Simulation summary

DFT-r2SCAN run on rhombohedral B3Zr5 [No. 166] finished: E_form = -0.58 eV atom⁻¹
DFT-r2SCAN run on NiAs-type SV, without spin polarization finished: E_form = -1.01 eV atom⁻¹ [lab value: SV (B8, P63/mmc): formation enthalpy = -188 kJ/mol (298 K)]
r2SCAN+U run on monoclinic O5W2 [No. 8] finished: E_form = -1.97 eV atom⁻¹ [lab value: O5W2 (phase not stated): formation enthalpy = -337.9 kcal/mol (298 K)]
DFT-r2SCAN run on triclinic Mg3N3Sc [No. 1] finished: E_form = -1.20 eV atom⁻¹
DFT-r2SCAN run on orthorhombic Cu2HfRu5 [No. 28] finished: E_form = 0.01 eV atom⁻¹
DFT-r2SCAN run on LiTaMnH6 [F-43m] finished: E_form = -0.14 eV atom⁻¹
r2SCAN+rVV10 run on tetragonal CaRbSb [No. 129] finished: E_form = -0.99 eV atom⁻¹
r2SCAN+rVV10 run on monoclinic BiCGaO5 [No. 12] finished: E_form = -1.68 eV atom⁻¹
r2SCAN+rVV10 run on hexagonal PtTe [No. 194], without spin polarization finished: E_form = -0.18 eV atom⁻¹
DFT-r2SCAN run on orthorhombic BeCd2O3 [No. 26] finished: E_form = -1.78 eV atom⁻¹
DFT-r2SCAN run on trigonal InN5W2 [No. 143] finished: E_form = -0.28 eV atom⁻¹
DFT-r2SCAN run on Ti5Ge [P21/m] finished: E_form = -0.29 eV atom⁻¹
DFT-r2SCAN run on Nb4Si [R-3] finished: E_form = -0.35 eV atom⁻¹
DFT-r2SCAN run on Ti4Mn4Al [Pmma] finished: E_form = -0.20 eV atom⁻¹
r2SCAN+rVV10 run on tetragonal Cs2In2Tl [No. 139] finished: E_form = -0.30 eV atom⁻¹
r2SCAN+rVV10 run on tetragonal Cr2Mn2Mo [No. 139] finished: E_form = 0.09 eV atom⁻¹
DFT-r2SCAN run on triclinic GeO6Zr2 [No. 2] finished: E_form = -3.10 eV atom⁻¹
r2SCAN+U run on orthorhombic Cu2GeO6Si [No. 59] finished: E_form = -1.81 eV atom⁻¹
r2SCAN+rVV10 run on monoclinic Hf4S5 [No. 8] finished: E_form = -1.75 eV atom⁻¹
r2SCAN+rVV10 run on triclinic Ga3InSe6 [No. 1] finished: E_form = -0.68 eV atom⁻¹
DFT-r2SCAN run on tetragonal CrPt2 [No. 139] finished: E_form = -0.41 eV atom⁻¹
DFT-r2SCAN run on orthorhombic AgBiCs2 [No. 63] finished: E_form = -0.43 eV atom⁻¹
DFT-r2SCAN run on cubic AgCu2Ir [No. 225] finished: E_form = 0.28 eV atom⁻¹
DFT-r2SCAN run on orthorhombic HfO6Zr2 [No. 29] finished: E_form = -3.74 eV atom⁻¹
DFT-r2SCAN run on cubic CoGa8Mn [No. 221] finished: E_form = -0.10 eV atom⁻¹
r2SCAN+rVV10 run on triclinic Sc2Te5W [No. 1] finished: E_form = -0.90 eV atom⁻¹
r2SCAN+rVV10 run on NiSO3·5H2O [P1] finished: E_form = -1.11 eV atom⁻¹
DFT-r2SCAN run on orthorhombic As2Cs2Ni [No. 63] finished: E_form = -0.55 eV atom⁻¹
r2SCAN+rVV10 run on Bi2IrO7 [P-1] finished: E_form = -0.93 eV atom⁻¹
DFT-r2SCAN run on monoclinic GaO4YZn [No. 10] finished: E_form = -2.58 eV atom⁻¹
DFT-r2SCAN run on rhombohedral N5Sc3W [No. 166] finished: E_form = -1.59 eV atom⁻¹
DFT-r2SCAN run on cubic N4Ta3 [No. 220] finished: E_form = -0.86 eV atom⁻¹